Calculated properties

Formula & Symmetry & Theory & Remark & Result \\
\hline
Sc$_{5}$NiIn$_{2}$ & Pbam, No. 55 & DFT-r2SCAN & - & orbital-resolved DOS at E$_{F}$ for Sc 3d (eV⁻¹ per Sc atom) 0.79; orbital-resolved DOS at E$_{F}$ for Ni 3d (eV⁻¹ per Ni atom) 0.43; orbital-resolved DOS at E$_{F}$ for In 5s (eV⁻¹ per In atom) 0.013; orbital-resolved DOS at E$_{F}$ for In 5p (eV⁻¹ per In atom) 0.32 \\
BaCaSn$_{3}$ & P4$_{2}$/mmc, No. 131 & DFT-r2SCAN & - & reflectance at 450 nm 48 %; reflectance at 550 nm 50 %; reflectance at 633 nm 49 %; reflectance at 650 nm 50 % \\
RbKSiSeS$_{2}$ & C2/m, No. 12 & r²SCAN+rVV10 & - & nearest-neighbour Si–S distance 2.07 angstrom; nearest-neighbour Si–Se distance 2.22 angstrom; nearest-neighbour K–S distance 3.18 angstrom; nearest-neighbour Rb–S distance 3.34 angstrom \\
C$_{12}$H$_{10}$BrNO & P$\bar{1}$, No. 2 & r²SCAN+rVV10 shifted to the HSE06 gap & - & direct absorption edge (α = 1 μm⁻¹) 3.71 eV; calculated blueshift of the absorption onset from the bandgap 0.21 eV; direct absorption edge (α = 10 μm⁻¹) 3.95 eV; α$_{dir}$(589 nm) 0.00 per μm; ideal solar cell efficiency η (thickness L = 0.5 μm, direct absorption) 0.5 % \\
Ni$_{3}$PdN & Cmmm, No. 65 & DFT-r2SCAN & - & electric field gradient (EFG) V$_{zz}$ at nitrogen nuclei -1.83 ×10²¹ V/m²; asymmetry parameter η of the N EFG tensor 0.05; abs(C$_{Q}$) for N 0.906 MHz; highest nuclear quadrupole resonance frequency of nitrogen 0.692 MHz \\
Bi2NpMoO8 & Cmmm & DFT-HSE06 & - & calculated direct band gap 1.52 eV \\
Ra$_{2}$AgBr$_{6}$ & P2$_{1}$/c, No. 14 & r²SCAN+rVV10 & - & energy above the hull (EAH) 13 meV per atom; atomisation energy per atom 3.48 eV atom⁻¹; ρ 5.64 g/cm^3; ΔH$_{f}$ (incl. SOC) -1.759 eV atom⁻¹ \\
Ba3AuIn3Ge2 & P-62m & DFT-r2SCAN & - & electronic density of states at the Fermi level N(E$_{F}$) 0.34 per eV per atom \\
LiGe$_{2}$N$_{3}$ & Cmc2$_{1}$, No. 36 & DFT-r2SCAN & - & ratio of bulk to shear moduli (K/G) 1.44; longitudinal wave velocity 7.34 km s⁻¹; transverse speed of sound 4.41 km s⁻¹; Debye sound velocity v$_{D}$ 4.88 km s⁻¹; Debye temperature (Θ$_{D}$) 652 K; minimum lattice thermal conductivity 1.8 W/(m·K) \\
MgInGa & Amm2 & DFT-r2SCAN & - & interband ε$_{2}$ at 3 eV 7.2; interband ε$_{2}$ at 5 eV 1.5 \\
CsKCo$_{2}$Cl$_{8}$ & P$\bar{1}$, No. 2 & r²SCAN+U+rVV10 shifted to the HSE06 gap & - & calculated blueshift of the absorption onset from the bandgap 0.04 eV; direct absorption edge (α = 10 μm⁻¹) 2.93 eV; α$_{dir}$(589 nm) 0.00 per μm; ideal solar cell efficiency η (thickness L = 0.5 μm, direct absorption) 9.7 % \\
ZrFe$_{4}$P$_{12}$ & Im$\bar{3}$, No. 204 & DFT-r2SCAN & - & real dielectric function ε$_{1}$(633 nm) 16; absorptive part ε$_{2}$ of the complex permittivity for 633 nm light 16 \\
CsLiPtCl$_{6}$ & P312, No. 149 & r²SCAN+rVV10 & - & density of states effective mass for electrons 12 m_e; 300 K effective density of conduction-band states N$_{C}$ 1e+21 cm^-3; energy difference between the first and second conduction bands 0.03 eV; hole mass 11 m_e; density-of-states mass m$_{d}$* for holes 14 m_e; effective density of states at the valence band edge at 300 K 1.4e+21 cm^-3 \\
C11H8AgN3O3S & P-1 & r²SCAN+rVV10 & - & calculated E$_{g}$ 2.6 eV \\
Mg2Ir2Sn & Immm & DFT-r2SCAN & - & electric field gradient (EFG) V$_{zz}$ at magnesium nuclei -1.23 ×10²¹ V/m²; asymmetry parameter η of the Mg EFG tensor 0.73; abs(C$_{Q}$) for Mg 5.93 MHz; highest nuclear quadrupole resonance frequency of magnesium 1.64 MHz; electric field gradient (EFG) V$_{zz}$ at tin nuclei 41.0 ×10²¹ V/m²; asymmetry parameter η of the Sn EFG tensor 0.57 \\
Pt$_{2}$AuB$_{2}$ & I4/mmm, No. 139 & DFT-r2SCAN & metallic, and in good metals electrons carry most of the heat & ratio of bulk to shear moduli (K/G) 2.88; longitudinal wave velocity 4.18 km s⁻¹; transverse speed of sound 2.04 km s⁻¹; Debye sound velocity v$_{D}$ 2.29 km s⁻¹; Debye temperature (Θ$_{D}$) 291 K; minimum lattice thermal conductivity 0.84 W/(m·K) \\